Computed values

compound & system & theory & remark & ω$_{harm}$ (intensity-weighted mean) [1/cm] \\
\hline
α-cristobalite SiO2(101) with 4.9 single silanols per nm² & band of the antisymmetric C-H stretch of CH3 bonded to Si (4 modes per cell) at the reacting site after the step O-H* + SiMe3(NEt2) → O-SiMe2(NEt2)* + CH4, 1.6 nm² cell & rev-vdW-DF2 & such values missed their lab check in r2SCAN+rVV10; the product may have lower forms & 3016 \\